Calculated properties

Ta₂W₂C₃ (R-3m); r²SCAN; compression modulus 327 GPa
LuFe2Ge2 (I4/mmm); r²SCAN; heat of formation -0.42 eV/atom
Lu2NiO5 (P212121); r2SCAN+U; magnetic moment 0.00 Bohr magnetons per atom
NaGaH4 (I41/a), (112) surface; r²SCAN; surface energy γ 0.15 J m-2
NaMg4 (I4/m); r²SCAN; density 1.63 g cm⁻³; decomposition energy (negative if stable) 89 meV per atom; cohesive energy 1.49 eV/atom; density of states at the Fermi level 0.43 per eV per atom
Ti₂Ni₃Bi₃ (P3m1); r2SCAN+rVV10; density 9.32 g cm⁻³; decomposition energy (negative if stable) 185 meV per atom; cohesive energy 4.15 eV/atom; density of states at the Fermi level 0.70 per eV per atom
VNi3P3 (Pmmn); r2SCAN+rVV10; mean atomic volume 12.1 A^3/atom
MgZn₂Be₂Te₅ (P222₁); r2SCAN+rVV10; computed smallest direct gap 2.33 eV